Calculated properties

a film of a-Al0.6Mg0.4O1.3 on Si was studied in r²SCAN (remark: a learned potential made the glass; this method failed its lab check), where its dielectric layer mass density equals 2.862 g/cm3 and its electronic dielectric constant of the gate insulator equals 2.675.
amorphous Mg0.6Al0.4O0.73N0.31 on GaN was studied in r²SCAN (remark: a learned potential made the glass), where its dielectric layer mass density equals 2.856 g/cm3 and its electronic dielectric constant of the gate insulator equals 3.267.
Within r²SCAN, a film of a-SiO2 on 4H-SiC (remark: a learned potential made the glass) is found to have a dielectric layer mass density of 2.308 g/cm3 and an electronic dielectric constant of the gate insulator of 2.179.
a film of a-Hf0.9Ca0.1O1.9 on InAlAs2 was studied in r²SCAN (remark: a learned potential made the glass; this method failed its lab check), where its dielectric layer mass density equals 8.513 g/cm3 and its electronic dielectric constant of the gate insulator equals 4.005.
Within r²SCAN, a film of a-Pr0.9Hf0.1O1.55 on InGaAs2 (remark: a learned potential made the glass; this method failed its lab check) is found to have a dielectric layer mass density of 6.494 g/cm3 and an electronic dielectric constant of the gate insulator of 4.136.
a film of a-MgO0.73N0.18 on Si was studied in r²SCAN (remark: a learned potential made the glass; this method failed its lab check), where its dielectric layer mass density equals 2.819 g/cm3 and its electronic dielectric constant of the gate insulator equals 3.378.
Within r²SCAN, a film of a-Nd2O3 on monolayer MoTe2 (remark: a learned potential made the glass; this method failed its lab check) is found to have a dielectric layer mass density of 6.466 g/cm3 and an electronic dielectric constant of the gate insulator of 4.085.
a film of a-Zr0.9Nb0.1O1.49N0.37 on SiGe was studied in r²SCAN (remark: a learned potential made the glass; this method failed its lab check), where its dielectric layer mass density equals 5.344 g/cm3 and its electronic dielectric constant of the gate insulator equals 5.342.